Calculated properties

r2SCAN run on AcCu2Si2 [No. 139], (116)-oriented surface finished: surface energy = 1.2 J/m²
an estimate of Ce³⁺'s light (r2SCAN+U ΔSCF and a learned potential's force constants) run on Sr2Ca3Si2N6 [No. 12] (remark: in a strongly distorted host) finished: estimated Stokes shift of Ce³⁺ = 0.23 eV, estimated width of each of Ce³⁺'s two emission bands at 300 K = 203 meV
r2SCAN run on GeMoO5 [P4/n] finished: shear modulus = 39 GPa, Young's modulus = 90 GPa
HSE06, as a correction to r2SCAN+rVV10 run on indium oxyhydroxide (InO(OH)) [No. 31], (010)-oriented surface (remark: about 1.2 eV more on a face of like energy) finished: ionisation energy by HSE06 = 6.24 eV, electron affinity by HSE06 at the most stable face = 2.53 eV